## anti-K2NiF4-type Bi<sub>2</sub>Ca<sub>4</sub>O, neutral Ca monovacancy (14-fold site), 35 atoms/cell
DFT-r2SCAN results
remark: doubtful: a label or description may not fit the structure that was computed
mean radial shift ⟨Δr⟩ of the defect's first neighbours (negative if inward): 0.182 angstrom

## Sn2SSe3 (Pmn21), sheet, 1 layer
MGGAC results
remark: doubtful
valence band maximum below the vacuum level: 6.82 eV

## TiZrHf<sub>2</sub>Se<sub>8</sub> (C2/m), isolated sheet, 1L
DFT (LDA) results
valence band maximum below the vacuum level: 5.61 eV

## Hf2BN (Cmcm), neutral Hf vacancy (7-fold site), 32-atom cell
DFT-PBEsol results
density of electronic states g(E) within roughly 0.4 eV on either side of the Fermi level: 0.289 states/eV per atom

## PtCa<sub>2</sub>O<sub>4</sub> (Pbam)
DFT-PBEsol results
remark: doubtful
directionally averaged hole effective mass (harmonic mean): 1.991 m_e

## Pt<sub>2</sub>V<sub>2</sub>S<sub>3</sub>Se<sub>5</sub> (P1), substitutional Sb on the vanadium site (next to 3 S and 3 Se), sublattice concentration 1/4
BEEF-vdW results
remark: doubtful: the moment doesn't fit the electron count, so bands are partly filled on this k-mesh
total spin magnetic moment of the cell: 3.842 Bohr magnetons
largest single-site spin moment (m<sub>max</sub>): 1.570 Bohr magnetons

## Zr6IrCu5 (Cmmm), (010) surface, 13.6 Å film
DFT-PBEsol results
density of electronic states g(E) within roughly 0.2 eV on either side of the Fermi level: 0.979 states/eV per atom

## Pt2Si (P31m), Cr substituting for Si (9-fold site), 1 in 9
DFT-PBEsol results
lattice constant a: 6.594 angstrom
lattice constant c: 3.456 angstrom
mean dopant–neighbour distance over the 9 closest atoms: 2.565 angstrom
volumetric strain based on volume per atom: 0.622 %

## GaAgPtMg (F-43m), substitutional In on the Mg site, sublattice concentration 1/8
r2SCAN+SOC results
density of electronic states g(E) within roughly 0.4 eV on either side of the Fermi level: 0.306 states/eV per atom

## NbTi<sub>2</sub>Si<sub>6</sub> (C222)
DFT-PBEsol results
Debye temperature Θ<sub>D</sub> from the average sound velocity: 738.2 K

## antiperovskite Sr3SnO (Pm-3m), Ag substituting for Sr, 1 in 24
DFT-HSE06 results
remark: doubtful
substitution energy: 1.97 eV

## Pd6Cu2Ge (P-62m), (10-10) surface, 18.8 Å film
HSE03 results
work function φ: 4.66 eV

## Ir<sub>3</sub>Ba<sub>2</sub>O<sub>8</sub> (C2/m), neutral O monovacancy (site 2 of 3), 26 atoms/cell
DFT-r2SCAN results
largest displacement of a host atom: 0.141 angstrom

## LaCsTe<sub>2</sub> (R-3m), (11-20) facet, t<sub>film</sub> = 11.7 Å
DFT-PBEsol results
E<sub>vac</sub> − E<sub>CBM</sub>: 2.72 eV

## Bi<sub>3</sub>In<sub>4</sub> (R-3), neutral In monovacancy (site 2 of 3), 28 atoms/cell
r2SCAN+SOC results
density of electronic states g(E) within roughly 0.4 eV on either side of the Fermi level: 0.402 states/eV per atom

## Pt2Se3Te (P3m1), neutral Te-on-Pt antisite (site 4 of 4), 36-atom cell
rVV10 results
remark: doubtful: the average over energy may be far from the value at the Fermi level itself, and can even change the other way
density of electronic states g(E) within roughly 0.4 eV on either side of the Fermi level: 0.365 states/eV per atom